{"formula": "a-InGaZnO4 model prepared by cooling at 3 K/ps", "case": "Ga atom (bonded to 4 O; 3.38 Å from the defect) at interstitial H (charge -1; as a hydroxyl; nearest metals Ga at 2.4 Å, Zn at 2.5 Å, Zn at 2.9 Å, Zn at 2.9 Å and Ga at 3.1 Å)", "xc": "HSE06 on r²SCAN geometries", "remark": "such values missed their lab check; a learned potential made the glass; metals trap two of the electrons, and in HSE06 such forms are almost never as stable as charge +1", "NQCC C_Q for Ga-71 [MHz]": 8.2}
{"formula": "In-Ga-Zn oxide (amorphous, 2:3:1 metal atomic ratio)", "case": "Ga atom (bonded to 4 O at 1.79 to 1.98 Å), defect-free, melt-quenched sample 1", "xc": "r²SCAN with semicore states", "remark": "such values missed their lab check; a learned potential made the glass", "NQCC C_Q for Ga-71 [MHz]": -34.2}
{"formula": "amorphous In-Ga-Zn oxide (In:Ga:Zn = 2:1:1)", "case": "Ga atom (neighbours O at 1.87, 1.87 and 1.89 Å; H at 1.54 Å; nearest metal In at 3.00 Å; 1.54 Å from the defect) at interstitial H (charge -1; as H on metal; nearest metals Ga at 1.5 Å, In at 2.3 Å, In at 2.9 Å, In at 3.1 Å and In at 3.3 Å)", "xc": "HSE06 on r²SCAN geometries", "remark": "such values missed their lab check; a learned potential made the glass; usually not the lowest form at this charge; includes a lasting rearrangement of the glass; the sign means little, as η is near 1", "NQCC C_Q for Ga-71 [MHz]": 29.5, "electric-field-gradient (EFG) asymmetry η": 0.97}
{"formula": "Ga2O3 in the amorphous state", "case": "Ga atom (bonded to 5 O at 1.87 to 1.98 Å) (the lower in coupling of 2 such), defect-free, melt-quenched sample 4", "xc": "HSE06 on r²SCAN geometries", "remark": "such values missed their lab check; a learned potential made the glass; the sign means little, as η is near 1", "NQCC C_Q for Ga-71 [MHz]": -10.2}
{"formula": "amorphous ternary oxide containing indium and gallium in a mole ratio of 1 to 5", "case": "Ga atom (bonded to 4 O; 3.05 Å from the defect) at an O vacancy holding one H (charge -1; as H on metal; the missing O was bonded to 3 Ga; nearest metals Ga at 1.6 Å, In at 1.8 Å, Ga at 2.1 Å, Ga at 3.1 Å and Ga at 3.4 Å)", "xc": "HSE06 on r²SCAN geometries", "remark": "such values missed their lab check; a learned potential made the glass; metals trap two of the electrons, and in HSE06 such forms are almost never as stable as charge +1", "NQCC C_Q for Ga-71 [MHz]": -24.9}
{"formula": "In-Ga-Zn oxide (amorphous, 1:3:2 metal atomic ratio)", "case": "Ga atom (neighbours O at 1.90, 1.95, 1.98 and 2.03 Å; H at 1.69 Å; nearest metal Zn at 2.82 Å; 1.69 Å from the defect) at an O vacancy holding one H (charge -1; as H on metal; the missing O was bonded to 1 Ga and 3 Zn; nearest metals Ga at 1.6 Å, Zn at 1.6 Å, Ga at 2.0 Å, Ga at 3.2 Å and Ga at 3.3 Å)", "xc": "r²SCAN", "remark": "such values missed their lab check; a learned potential made the glass; it may ionize in a larger cell; metals trap two of the electrons, and in HSE06 such forms are almost never as stable as charge +1", "NQCC C_Q for Ga-71 [MHz]": -20.0, "electric-field-gradient (EFG) asymmetry η": 0.78}
{"formula": "amorphous ternary oxide containing indium and gallium in a mole ratio of 1 to 2", "case": "Ga atom (bonded to 4 O at 1.82 to 1.85 Å), defect-free, melt-quenched sample 2", "xc": "r²SCAN", "remark": "such values missed their lab check; a learned potential made the glass", "NQCC C_Q for Ga-71 [MHz]": -11.4, "electric-field-gradient (EFG) asymmetry η": 0.39}
{"formula": "In-Ga-Zn oxide (amorphous, 1:4:1 metal atomic ratio)", "case": "Ga atom (bonded to 4 O; 3.55 Å from the defect) at an O vacancy (charge +2; the missing O was bonded to 1 In and 2 Ga; nearest metals Ga at 1.7 Å, Ga at 2.1 Å, In at 2.8 Å, Zn at 3.0 Å and Ga at 3.4 Å)", "xc": "LAK on r²SCAN geometries", "remark": "such values missed their lab check; a learned potential made the glass", "NQCC C_Q for Ga-71 [MHz]": 34.5}
{"formula": "amorphous ternary oxide containing gallium and zinc in a mole ratio of 1 to 1", "case": "Ga atom (bonded to 4 O; 2.54 Å from the defect) at interstitial H (charge +1; as a hydroxyl; nearest metals Ga at 2.4 Å, Ga at 2.5 Å, Ga at 2.5 Å, Zn at 2.6 Å and Zn at 2.7 Å)", "xc": "LAK on r²SCAN geometries", "remark": "such values missed their lab check; a learned potential made the glass", "NQCC C_Q for Ga-71 [MHz]": 12.9}
{"formula": "In-Ga-Zn oxide (amorphous, 1:2:1 metal atomic ratio)", "case": "Ga atom (bonded to 5 O; to 4 O without the defect; 2.95 Å from the defect) at interstitial H (charge -1; as a hydroxyl; nearest metals In at 2.5 Å, In at 2.6 Å, In at 2.6 Å, Ga at 2.9 Å and In at 3.0 Å)", "xc": "r²SCAN", "remark": "such values missed their lab check; a learned potential made the glass; it may ionize in a larger cell; metals trap two of the electrons, and in HSE06 such forms are almost never as stable as charge +1; includes a lasting rearrangement of the glass", "NQCC C_Q for Ga-71 [MHz]": 24.7, "electric-field-gradient (EFG) asymmetry η": 0.43}
{"formula": "amorphous ternary oxide containing gallium and zinc in a mole ratio of 2 to 1", "case": "Ga atom (bonded to 4 O; 3.98 Å from the defect) at an O vacancy (charge 0; the missing O was bonded to 3 Ga; nearest metals Ga at 1.6 Å, Ga at 1.7 Å, Ga at 2.4 Å, Ga at 2.8 Å and Zn at 3.1 Å)", "xc": "r²SCAN", "remark": "such values missed their lab check; a learned potential made the glass; includes a lasting rearrangement of the glass", "NQCC C_Q for Ga-71 [MHz]": 22.0, "electric-field-gradient (EFG) asymmetry η": 0.63}
{"formula": "In-Ga-Zn oxide (amorphous, 2:2:1 metal atomic ratio)", "case": "Ga atom (bonded to 4 O; 3.16 Å from the defect) at interstitial H (charge -1; as a hydroxyl; nearest metals Ga at 2.5 Å, In at 2.7 Å, Ga at 3.2 Å, In at 3.2 Å and Ga at 3.5 Å)", "xc": "LAK on r²SCAN geometries", "remark": "such values missed their lab check; a learned potential made the glass; it may ionize in a larger cell; metals trap two of the electrons, and in HSE06 such forms are almost never as stable as charge +1; includes a lasting rearrangement of the glass", "NQCC C_Q for Ga-71 [MHz]": 17.6}
{"formula": "amorphous ternary oxide containing indium and gallium in a mole ratio of 3 to 1", "case": "Ga atom (bonded to 4 O at 1.81 to 1.89 Å) (the higher in coupling of 2 such), defect-free, melt-quenched sample 1", "xc": "HSE06 on r²SCAN geometries", "remark": "such values missed their lab check; a learned potential made the glass", "NQCC C_Q for Ga-71 [MHz]": 19.6}